Zr$_{3}$InN$_{2}$ (P6$_{3}$/mmc), carbon substituting for nitrogen, 1 in 12 / LDA / density of states within about 0.4 eV of the Fermi level: 0.485 states/eV per atom
MgSc$_{4}$PdCu$_{2}$ (R$\bar{3}$m), gold substituting for palladium, 1 in 4 / r²SCAN / density of states within about 0.4 eV of the Fermi level: 0.760 states/eV per atom
CeIrAlH$_{2}$ (P6$_{3}$/mmc) / PBEsol / density of states within about 0.4 eV of the Fermi level: 1.454 states/eV per atom / spin polarisation near the Fermi level: 33.69 % / largest spin moment on one atom: 0.398 μB
ZrTiTe$_{4}$ (P2/m), vanadium substituting for zirconium, 1 in 4 / LDA / density of states within about 0.4 eV of the Fermi level: 0.499 states/eV per atom / spin polarisation near the Fermi level: 19.66 % / net spin moment of the cell: 1.847 μB / largest spin moment on one atom: 1.616 μB
HfZrTi$_{2}$N$_{4}$ (R$\bar{3}$m), oxygen substituting for nitrogen (next to 3 Hf and 3 Ti), 25% O / r2SCAN+SOC / density of states within about 0.4 eV of the Fermi level: 0.400 states/eV per atom
Ni$_{2}$B (I4/mcm), beryllium substituting for nickel, 1 in 16 / PBEsol / density of states within about 0.4 eV of the Fermi level: 0.582 states/eV per atom
Ti$_{4}$MoSi$_{3}$ (Cmmm), neutral silicon-on-molybdenum antisite defect, 32-atom cell / HSE06 / density of states within about 0.4 eV of the Fermi level: 0.527 states/eV per atom
Ti6Si2C (P-62m) / revTPSS / density of states within about 0.4 eV of the Fermi level: 0.531 states/eV per atom
CrAg3S4 (I-42m), neutral Cr vacancy, 32-atom cell / HSE06 / density of states within about 0.4 eV of the Fermi level: 0.366 states/eV per atom / largest spin moment on one atom: 1.975 μB
Pt$_{5}$SSe$_{9}$ (P3m1) / r²SCAN (remark: doubtful) / density of states within about 0.4 eV of the Fermi level: 0.211 states/eV per atom
Ga$_{5}$Al$_{3}$N$_{6}$As$_{2}$ (P3m1), neutral nitrogen-site vacancy (site 3 of 6), 48-atom cell / r2SCAN+SOC / density of states within about 0.4 eV of the Fermi level: 0.129 states/eV per atom
NiSi (Pmmn), C substituting for Si, 1 in 16 / LDA / density of states within about 0.4 eV of the Fermi level: 0.292 states/eV per atom
Y$_{3}$MnAu$_{5}$ (R$\bar{3}$) / PBEsol / density of states within about 0.4 eV of the Fermi level: 0.612 states/eV per atom / spin polarisation near the Fermi level: -9.51 % / largest spin moment on one atom: 3.914 μB
TiNb$_{2}$Ru$_{3}$ (P4/mmm), manganese substituting for titanium, 1 in 4 / PBEsol / density of states within about 0.4 eV of the Fermi level: 0.926 states/eV per atom / spin polarisation near the Fermi level: 3.25 % / net spin moment of the cell: 4.68 μB / largest spin moment on one atom: 3.676 μB
ScIrGa (Pnma) / r²SCAN / density of states within about 0.4 eV of the Fermi level: 0.502 states/eV per atom
Ta$_{5}$GaSi$_{2}$ (Fmmm), tin substituting for gallium, 1 in 4 / r²SCAN / density of states within about 0.4 eV of the Fermi level: 0.279 states/eV per atom
TiTa2V3C3 (P3m1) / r²SCAN / density of states within about 0.4 eV of the Fermi level: 0.553 states/eV per atom
Mn$_{2}$AsSb (P$\bar{6}$m2), bismuth substituting for antimony, 25% Bi / PBEsol / density of states within about 0.4 eV of the Fermi level: 0.731 states/eV per atom / spin polarisation near the Fermi level: -26.72 % / net spin moment of the cell: 21.98 μB / largest spin moment on one atom: 2.829 μB
TiRh$_{3}$ (Pm$\bar{3}$m), arsenic substituting for titanium, 1 in 8 / PBEsol / density of states within about 0.4 eV of the Fermi level: 0.842 states/eV per atom
Mn3Si (Fm-3m), Sn substituting for Mn (next to 8 Mn), 1 in 24 / LDA / density of states within about 0.4 eV of the Fermi level: 1.100 states/eV per atom / spin polarisation near the Fermi level: 42.82 % / net spin moment of the cell: 8.293 μB / largest spin moment on one atom: 1.929 μB
LaAu$_{2}$Zn$_{2}$ (I4/mmm) / r2SCAN+SOC / density of states within about 0.4 eV of the Fermi level: 0.524 states/eV per atom
CaScGa (P4/nmm), neutral calcium-site vacancy, 24-atom cell / vdW-DF-cx / density of states within about 0.4 eV of the Fermi level: 0.878 states/eV per atom
MnFe$_{3}$ (P4/mmm), chromium substituting for manganese, 12.5% Cr / PBEsol (remark: doubtful) / density of states within about 0.4 eV of the Fermi level: 1.054 states/eV per atom / spin polarisation near the Fermi level: 38.01 % / net spin moment of the cell: 56.31 μB / largest spin moment on one atom: 2.366 μB
Ti$_{2}$WTa$_{2}$C$_{5}$ (R3m) / r2SCAN+rVV10+SOC / density of states within about 0.4 eV of the Fermi level: 0.296 states/eV per atom